Compound & Symmetry & System & Method & Calculated bandgap [eV] & experiment \\
\hline
Al₂SbBi & - & slab model of the (110) surface, ~9 Å thick, outermost Bi replaced by As & HSE06 & 1.19 & - \\
TiNb₃(110) surface & Fm-3m, no. 225 & 9.2-Å-thick slab & HSE06 & 0.00 & - \\
alpha-strontium uranate & - & - & HSE06 & 3.55 & - \\
V₃W₂Mo₃ & Immm, no. 71 & - & HSE06 & 0.00 & - \\
Hf6ZnSn2 & - & (10-10) film, about 13 Å thick (on the ordered crystal's own axes), with Pb for the outermost Sn & HSEsol & 0.00 & - \\
AcFBrI & R3m, no. 160 & atomically thin sheet, 2 layers thick & HSE06+D3(BJ) & 4.53 & - \\
aluminum telluride (Al₂Te₃) & Cc, no. 9 & - & PBEsol & 1.35 & Al2Te3 (phase not stated): band gap = 2.4 eV \\
MgTiZn2 & Fm-3m & (110) surface, 8.9 Å film & r2SCAN & 0.00 & - \\
Na₄InBr₅ & I4/m, no. 87 & - & PBEsol & 2.45 & - \\
WPt₈(001) surface & I4/mmm, no. 139 & 7.8-Å-thick slab & HSE06 & 0.00 & - \\
galena (PbS) & Fm-3m & - & HSE06 & 0.86 & band gap = 0.4 eV (galena) \\
KAg₃ZrSe₃S & R3m, no. 160 & - & r2SCAN & 1.48 & - \\